Calculated properties

amorphous Si₀.₅₂B₀.₂₅Zr₀.₂₃O₁.₈₈ was studied in r²SCAN (remark: a learned potential made the glass), where its static dielectric constant equals 6.95. Within r²SCAN, amorphous Se₀.₃₉Ge₀.₃₇Si₀.₂₄ (remark: a learned potential made the glass) is found to have a static dielectric constant of 14.9. amorphous Te₀.₅₁As₀.₂₉Sb₀.₂ was studied in r²SCAN (remark: a learned potential made the glass), where its static dielectric constant equals 34.2. Within r²SCAN, amorphous indium zinc oxide (Zn/(In+Zn) = 0.26) (remark: a learned potential made the glass) is found to have a static dielectric constant of 15.5. Within r²SCAN, amorphous Hf₀.₆₁Ta₀.₃₁Ba₀.₀₈O₂.₀₈ (remark: a learned potential made the glass) is found to have a static dielectric constant of 17.2. amorphous ZrTiOx (Zr:Ti = 64:36) was studied in r²SCAN (remark: a learned potential made the glass), where its static dielectric constant equals 25.9. a-Ge22Sb22Te32Se24 (at.%) was studied in r²SCAN (remark: a learned potential made the glass), where its static dielectric constant equals 26.9. amorphous yttrium aluminum lanthanum strontium oxynitride (Y₀.₃₆Al₀.₂₇La₀.₂₇Sr₀.₁O₁.₀₅₅N₀.₂₆₄) was studied in r²SCAN (remark: a learned potential made the glass), where its static dielectric constant equals 17.5.